According to r²SCAN+rVV10 with HSE06 band edges, SiC(110) (F-43m)/Y<sub>3</sub>Al<sub>5</sub>O<sub>12</sub>(110) has a barrier height for holes going from SiC to Y<sub>3</sub>Al<sub>5</sub>O<sub>12</sub> of 1.75 eV and a barrier height for electrons going from Y<sub>3</sub>Al<sub>5</sub>O<sub>12</sub> to SiC of -2.27 eV.